r²SCAN+rVV10 predicts that the (0001) surface plane of hexagonal SnKAs in P63mc, hexagonal (remark: may be polar) has a surface energy γ of 0.51 J m⁻².
r²SCAN gives the (010) surface plane of monoclinic Ga3ZnMg3 in C2/m, monoclinic a surface energy γ of 0.86 J m⁻².
r²SCAN predicts that the (100) surface of Nd3GdAl4O12 in Pm has a surface energy γ of 1.80 J m⁻².
r²SCAN+rVV10 predicts that the (001) surface plane of orthorhombic Hf4BaN6 in Cmcm, orthorhombic has a surface energy γ of 1.70 J m⁻².
r²SCAN predicts that the (001) surface plane of monoclinic GaMgF5 in C2/c, monoclinic (remark: may be polar) has a surface energy γ of 1.03 J m⁻².
r²SCAN gives the (100) surface plane of orthorhombic Fe4Sr4O11 in Cmmm, orthorhombic a surface energy γ of 1.26 J m⁻².
r²SCAN predicts that the (210) surface plane of cubic BiBa3O in Pm-3m, cubic (remark: perhaps lowered by a distortion) has a surface energy γ of 0.37 J m⁻².
r²SCAN predicts that the (01-12) surface plane of rhombohedral SnMnF6 in R-3, rhombohedral has a surface energy γ of 0.38 J m⁻².
r²SCAN predicts that the (02-21) surface plane of rhombohedral ordered YMg1.5Zn1.5 in R3m, rhombohedral has a surface energy γ of 1.24 J m⁻².
r²SCAN predicts that the (023) surface plane of orthorhombic ZrSc2O5 in Cmcm, orthorhombic has a surface energy γ of 1.17 J m⁻².
r²SCAN predicts that the (100) surface plane of tetragonal CrZr5Sb2 in I4/mcm, tetragonal has a surface energy γ of 1.29 J m⁻².
r²SCAN+rVV10 gives the (100) surface of Sb3Te2S2 in C2/m (remark: perhaps lowered by a distortion) a surface energy γ of 0.21 J m⁻².
r²SCAN+rVV10 predicts that the (041) surface plane of orthorhombic ZnTbRbTe3 in Cmcm, orthorhombic has a surface energy γ of 0.40 J m⁻².
r²SCAN gives the (011) surface plane of monoclinic MoCa3O6 in P21/c, monoclinic a surface energy γ of 1.10 J m⁻².
r²SCAN gives the (210) surface plane of Ti3P-type Nb3Si in P42/n, tetragonal a surface energy γ of 2.50 J m⁻².
r²SCAN predicts that the (310) surface plane of cubic InTi3B in Pm-3m, cubic has a surface energy γ of 2.30 J m⁻².